Q: What does PBEsol give for Sc2Zr2CoNiZn2 in I4mm, tetragonal (P = 8 GPa) (remark: doubtful: the average over energy may be far from the value at the Fermi level itself, and can even change the other way)?
A: The density of states within about 0.2 eV of the Fermi level is 0.810 states/eV per atom.

Task: estimate the PET-OMat-S (machine-learned potential) result for the strontium zirconium nitride SrZrN2 in P4/nmm, tetragonal.
Answer: lowest optical phonon at the zone centre (negative if imaginary) 75.20 cm⁻¹, mean lattice thermal conductivity at 300 K 3.476 W/(m K), lattice thermal conductivity across the c axis at 300 K 3.916 W/(m K), lattice thermal conductivity along the c axis at 300 K 2.597 W/(m K) and mean lattice thermal conductivity at 300 K with a single isotope of each element 3.490 W/(m K)

Task: estimate the OFR2 result for Ga3AlSb3N in Pmm2, orthorhombic.
Answer: volume 23 Å³/atom

Q: What does HSE06 give for Pb3SiGe4 in Amm2, orthorhombic (in the Sn3SiGe4 lattice)?
A: The calculated band gap is 0.0 eV.

Q: What does PBEsol give for intermetallic ZrCu2Ni2Ga in Imm2, orthorhombic (-1% isotropic strain within the (001) plane)?
A: The volume is 13 Å³/atom.

Task: estimate the r2SCAN result for HfSe2BrCl in P1, triclinic (remark: doubtful: it includes the strain energy of another functional's geometry).
Answer: formation energy -1.4 eV/atom

Q: What does vdW-DF3-opt1 give for Pb2SnI6 in R-3m (remark: without LO-TO splitting)?
A: The highest zone-center phonon frequency is 143 cm-1.

Q: What does PBEsol+DMFT give for SnTiGe2Te2 in P4mm?
A: The largest lasting moment of a d shell in the paramagnet is 0.111 μB, the largest instantaneous moment of a d shell is 1.629 μB and the mass enhancement of the quasiparticles is 1.073.